{"formula": "Sr3Sn2O7", "sg": "Cmcm", "case": "Ba substituting for Sr (5-fold site), 1 in 12", "xc": "GGA-PBEsol", "calculated maximum bandgap in the neighbourhood of the Fermi energy [eV]": 2.359, "calculated HOMO-LUMO energy gap ΔEHL [eV]": 2.359}
{"formula": "NbSe2ICl", "sg": "P-1", "case": "Br substituting for Cl, 1 in 6", "xc": "r2SCAN+D3(BJ)", "calculated maximum bandgap in the neighbourhood of the Fermi energy [eV]": 1.176, "calculated HOMO-LUMO energy gap ΔEHL [eV]": 1.176}